HSEsol gives GeO6Sr2Ti (Fm-3m) a calculated least direct gap of 4.51 eV, a calculated band gap with spin-orbit coupling of 4.50 eV, a density of 5.87 g/cm³ and an energy above competing phases of -2 meV/atom.
HSE06 predicts that N2SiZn (P-4m2) has a calculated least direct gap of 4.13 eV.
HSE06 gives Al3O6Sr2 (I-43m) a calculated least direct gap of 1.28 eV and a calculated band gap with spin-orbit coupling of 1.05 eV.
HSE06 gives tetragonal Gd2Mo3O12 a calculated least direct gap of 5.10 eV.
HSE06 predicts that Cd2O4Ti (Fd-3m) has a calculated least direct gap of 3.93 eV.
HSE06 gives Sb16Se21S3 (P-1) a calculated least direct gap of 1.53 eV and a calculated band gap with spin-orbit coupling of 1.38 eV.
HSE06 gives ordered Cd0.5Zn0.5BeTe2 (Pmn21) a calculated least direct gap of 2.64 eV.
HSE06 gives AlGe2Se (P-3m1) a calculated least direct gap of 1.09 eV.